When a surface N atom (bonded to 2 H and Hf, and to F of the adsorbate; 1.1 Å above the adsorbate-free surface's top heavy atom) beside reacted F2 (split into F (on N) and F (on Hf)) on aminated (001) surface of monoclinic HfO₂ with 3.8 bridging NH₂ and 3.8 bridging OH groups per nm² (surface concentration Γ = 0.95 nm⁻²) is calculated with r2SCAN+rVV10 (remark: the surface is metastable, as it has a lower form; other products may be lower), the bond distance R(N–H) is 1.02 angstrom, the bond distance R(N–Hf) is 2.41 angstrom and the N–F bond length to the adsorbate is 1.43 angstrom.